Simulation summary

[r2SCAN+rVV10//rev-vdW-DF2] atomic H adsorbed on Mo(110) precovered with 5.3 CH3 per nm², 1.12 nm² cell (remark: the same calculation in rev-vdW-DF2 missed its lab check on clean surfaces): formation energy (against H2(g)) = -0.74 eV, change in adsorption energy from the clean surface (positive if weaker) = 0.07 eV
[HISS] fluorine interstitial (F_i) in amorphous In-Ga oxide with In:Ga = 1:5, at a site where it rests at charge -1 as a fluoride ion, with F bonded to Ga at 1.98 Å, In at 2.23 Å, Fermi level at the conduction band minimum, against ½F2 (remark: a learned potential made the glass; not checked against measurements; one site in one model): formation energy (charge -1) = -3.62 eV